DFT results

Calculations on WGeSi (I4mm) with GGA-PBE yield an electronic density of states near the Fermi level (within about 0.2 eV) of 0.177 states/eV per atom, an average Fermi velocity of 4.779 10⁵ m/s, a G_VRH of 155.6 GPa, a VRH Young's modulus of 368.9 GPa, an elastic stiffness constant C11 of 359.0 GPa and an elastic stiffness constant C12 of 125.1 GPa. With PBE+rVV10L, we obtain for the (100) surface of Ag2CuSn (Pmn21) (9.2 Å film) an electronic density of states near the Fermi level (within about 0.2 eV) of 0.269 states/eV per atom. With GGA-PBEsol, we obtain for NbTiO4 (I-4m2) an electronic density of states near the Fermi level (within about 0.2 eV) of 0.575 states/eV per atom, a spin polarization around the Fermi energy of 57.96 % and a highest spin moment of any atom of 0.406 μ_B. With DFT-LDA, we obtain for a (10-10)-oriented L1₁-ordered CuPt surface (3.9 Å film) an electronic density of states near the Fermi level (within about 0.2 eV) of 0.820 states/eV per atom. Calculations on a 2D sheet of MoTaSe4 (Cm) (3 layers) with r²SCAN yield an electronic density of states near the Fermi level (within about 0.2 eV) of 0.518 states/eV per atom. Calculations on a (111) film of In (about 10 Å thick, with Pb for the outermost In) with r²SCAN (remark: doubtful) yield an electronic density of states near the Fermi level (within about 0.2 eV) of 0.405 states/eV per atom. Calculations on a (11-20)-oriented NiCo surface (R-3m) (6.1 Å film) with DFT-LDA yield an electronic density of states near the Fermi level (within about 0.2 eV) of 1.430 states/eV per atom and a highest spin moment of any atom of 1.836 μ_B. With GGA-PBEsol, we obtain for a (110)-oriented D03 GaFe3 surface (Fm-3m) (8.0 Å film) an electronic density of states near the Fermi level (within about 0.2 eV) of 0.914 states/eV per atom, a spin polarization around the Fermi energy of -42.11 % and a highest spin moment of any atom of 2.492 μ_B.